DFT results

Calculations on the first intermediate in the cleavage of the Si–O bond of the SiO2 cluster model Si(OH)2F-OSi(OH)3 by HF in aqueous solution (6 further explicit waters, etchant at 1 mol/L, associative path; at this point: adduct) with B3LYP-D4/C-PCM yield a distance between the central Si and the leaving O of 1.655 angstrom.

With B3LYP-D4/C-PCM, we obtain for the third transition state in the aqueous cleavage of the Si-O bond of SiF-O at a corner of the prism Si6O9, on the edge between its two triangles, whose other corners bear H (a cluster model of SiO2) by F⁻ (3 further explicit waters, etchant at 1 mol/L, associative path; at this point: Si-O breaks and 3 H transfers) a distance between the central Si and the leaving O of 1.932 angstrom and an absolute value of the imaginary frequency of 381 cm⁻¹.

With B3LYP-D4/C-PCM, we obtain for the second transition state in the aqueous cleavage of the Si-O bond of Si(OSiH3)3-OSiH3 (a cluster model of SiO2) by F⁻ with NH4⁺ (3 further explicit waters, etchant at 1 mol/L, its parts already together, associative path; at this point: Si-O breaks) a distance between the central Si and the leaving O of 2.440 angstrom and an absolute value of the imaginary frequency of 141 cm⁻¹.

Calculations on the first intermediate on the neutral-water route for aqueous cleavage of the Si–O bond of Si(OH)F2–OSiH3 (cluster model of SiO2) (6 further explicit waters, in pure water, associative path; at this point: adduct) with B3LYP-D4/C-PCM yield a distance between the central Si and the leaving O of 1.648 angstrom.